Calculated properties

Q: What does PBEsol+DMFT give for AlCu$_3$Ni [Cm, No. 8]?
A: The largest lasting moment of a d shell in the paramagnet is 0.245 μB, the largest instantaneous moment of a d shell is 1.010 μB and the mass enhancement of the quasiparticles is 1.666.

Task: estimate the PBEsol+DMFT result for germanium-site aluminum in Co$_3$Ga$_2$Ge [Cmmm, No. 65] (1/4 substitution).
Answer: largest lasting moment of a d shell in the paramagnet 0.302 μB and largest instantaneous moment of a d shell 1.370 μB

Q: What does PBEsol+DMFT give for aluminum-site cobalt in Al$_2$Pd [Fm$\bar{3}$m, No. 225] (1/16 substitution)?
A: The largest lasting moment of a d shell in the paramagnet is 0.808 μB and the largest instantaneous moment of a d shell is 1.651 μB.

Task: estimate the PBEsol+DMFT result for nickel-site zinc in GaNi$_2$Si [P4/mmm, No. 123] (1/16 substitution).
Answer: largest lasting moment of a d shell in the paramagnet 0.031 μB and largest instantaneous moment of a d shell 0.952 μB

Q: What does PBEsol+DMFT give for N substituting for O (site 2 of 6) in MoW2O8 [Amm2] (12.5% N)?
A: The largest lasting moment of a d shell in the paramagnet is 0.169 μB and the largest instantaneous moment of a d shell is 1.595 μB.

Task: estimate the PBEsol+DMFT result for As substituting for Co in TaCo2 [Fd-3m] (1 in 16).
Answer: largest lasting moment of a d shell in the paramagnet 0.205 μB and largest instantaneous moment of a d shell 1.479 μB

Task: estimate the PBEsol+DMFT result for Al$_3$MnSi$_2$Y$_3$ [P$\bar{6}$2m, No. 189] (remark: not the ground state).
Answer: largest lasting moment of a d shell in the paramagnet 2.312 μB and largest instantaneous moment of a d shell 2.786 μB

Task: estimate the PBEsol+DMFT result for rhombohedral Al$_8$Mn$_5$.
Answer: largest lasting moment of a d shell in the paramagnet 2.328 μB and largest instantaneous moment of a d shell 2.858 μB

Task: estimate the PBEsol+DMFT result for CoFe$_6$ [R$\bar{3}$, No. 148].
Answer: largest lasting moment of a d shell in the paramagnet 1.755 μB and largest instantaneous moment of a d shell 2.332 μB

Task: estimate the PBEsol+DMFT result for Au$_6$NbZn [P4/mmm, No. 123].
Answer: largest lasting moment of a d shell in the paramagnet 0.794 μB, largest instantaneous moment of a d shell 1.976 μB and mass enhancement of the quasiparticles 1.323

Task: estimate the PBEsol+DMFT result for B$_2$Fe$_2$O$_5$ [P$\bar{1}$, No. 2].
Answer: largest lasting moment of a d shell in the paramagnet 3.854 μB and largest instantaneous moment of a d shell 3.875 μB

Task: estimate the PBEsol+DMFT result for Sc2TiSnN [P4/mmm].
Answer: largest lasting moment of a d shell in the paramagnet 0.510 μB and largest instantaneous moment of a d shell 1.642 μB

Task: estimate the PBEsol+DMFT result for the (100) surface of ZrCoGe [Pnma] (13.0 Å film).
Answer: largest lasting moment of a d shell in the paramagnet 0.201 μB, largest instantaneous moment of a d shell 1.444 μB and mass enhancement of the quasiparticles 1.219

Task: estimate the PBEsol+DMFT result for ruthenium-site cobalt in I$_3$Ru [P$\bar{3}$1m, No. 162] (1/6 substitution).
Answer: largest lasting moment of a d shell in the paramagnet 0.659 μB and largest instantaneous moment of a d shell 1.503 μB

Task: estimate the PBEsol+DMFT result for tetragonal Co2 Dy1 Si2 [I4/mmm, No. 139].
Answer: largest lasting moment of a d shell in the paramagnet 0.133 μB, largest instantaneous moment of a d shell 1.371 μB and mass enhancement of the quasiparticles 1.231

Q: What does PBEsol+DMFT give for a (100)-oriented film of CaNNiP (thickness t ≈ 7 Å (ordered-cell indices))?
A: The largest lasting moment of a d shell in the paramagnet is 0.024 μB, the largest instantaneous moment of a d shell is 0.769 μB and the mass enhancement of the quasiparticles is 1.026.

Task: estimate the PBEsol+DMFT result for AlFe$_2$Zn [I$\bar{4}$m2, No. 119].
Answer: largest lasting moment of a d shell in the paramagnet 1.746 μB and largest instantaneous moment of a d shell 2.263 μB

Q: What does PBEsol+DMFT give for manganese-site calcium in MnSn$_2$ [I4/mcm, No. 140] (x_Ca = 25%)?
A: The largest lasting moment of a d shell in the paramagnet is 3.270 μB and the largest instantaneous moment of a d shell is 3.446 μB.

Task: estimate the PBEsol+DMFT result for a neutral vacant aluminum site (14-fold site) in Al$_8$Fe$_4$Zr [I4/mmm, No. 139] (simulation box of 26 atoms).
Answer: largest lasting moment of a d shell in the paramagnet 0.965 μB and largest instantaneous moment of a d shell 1.919 μB

Task: estimate the PBEsol+DMFT result for the (100) surface of CoPt3Ni2 [C2/m] (12.9 Å film).
Answer: largest lasting moment of a d shell in the paramagnet 1.597 μB, largest instantaneous moment of a d shell 1.924 μB and mass enhancement of the quasiparticles 2.923

Task: estimate the PBEsol+DMFT result for neutral interstitial hydrogen in HgMnO$_3$ [R$\bar{3}$, No. 148] (simulation box of 30 atoms).
Answer: largest lasting moment of a d shell in the paramagnet 3.853 μB and largest instantaneous moment of a d shell 3.948 μB

Q: What does PBEsol+DMFT give for neutral hafnium on the rhodium site in HfIrMnRh [F$\bar{4}$3m, No. 216] (simulation box of 32 atoms)?
A: The largest lasting moment of a d shell in the paramagnet is 3.923 μB and the largest instantaneous moment of a d shell is 4.027 μB.

Task: estimate the PBEsol+DMFT result for YMn3Al4O12 [Im-3] (remark: not the ground state).
Answer: largest lasting moment of a d shell in the paramagnet 3.955 μB and largest instantaneous moment of a d shell 4.032 μB

Task: estimate the PBEsol+DMFT result for a neutral Zn vacancy in TaRhCoZn [F-43m] (32-atom cell).
Answer: largest lasting moment of a d shell in the paramagnet 0.441 μB and largest instantaneous moment of a d shell 1.466 μB

Q: What does PBEsol+DMFT give for a neutral vacant rubidium site in Br$_4$I$_2$NbRb$_2$ [I4/mmm, No. 139] (simulation box of 36 atoms)?
A: The largest lasting moment of a d shell in the paramagnet is 0.750 μB and the largest instantaneous moment of a d shell is 1.658 μB.

Q: What does PBEsol+DMFT give for silicon-site gallium in Cu$_2$MnS$_4$Si [I$\bar{4}$2m, No. 121] (1/5 substitution)?
A: The largest lasting moment of a d shell in the paramagnet is 4.771 μB and the largest instantaneous moment of a d shell is 4.796 μB.

Q: What does PBEsol+DMFT give for CoRh$_3$Ru$_3$ [R3m, No. 160]?
A: The largest lasting moment of a d shell in the paramagnet is 0.873 μB and the largest instantaneous moment of a d shell is 1.686 μB.

Task: estimate the PBEsol+DMFT result for CoCNO$_2$H$_5$Cl$_2$ [C2/c, No. 15].
Answer: largest lasting moment of a d shell in the paramagnet 2.867 μB and largest instantaneous moment of a d shell 2.892 μB

Task: estimate the PBEsol+DMFT result for Cr$_{12}$Fe$_2$Ru [I4/m, No. 87].
Answer: largest lasting moment of a d shell in the paramagnet 0.959 μB, largest instantaneous moment of a d shell 2.010 μB and mass enhancement of the quasiparticles 1.563

Q: What does PBEsol+DMFT give for the FePt$_2$(10$\bar{1}$0) surface [P$\bar{6}$2m, No. 189] (12.7 Å thick film)?
A: The largest lasting moment of a d shell in the paramagnet is 2.929 μB and the largest instantaneous moment of a d shell is 3.054 μB.

Q: What does PBEsol+DMFT give for manganese-site silver in Co$_2$MnSn [Fm$\bar{3}$m, No. 225] (x_Ag = 12.5%)?
A: The largest lasting moment of a d shell in the paramagnet is 3.546 μB and the largest instantaneous moment of a d shell is 3.698 μB.

Task: estimate the PBEsol+DMFT result for CaCu$_3$O$_{12}$Sn$_4$ [Im$\bar{3}$, No. 204].
Answer: largest lasting moment of a d shell in the paramagnet 0.856 μB and largest instantaneous moment of a d shell 0.940 μB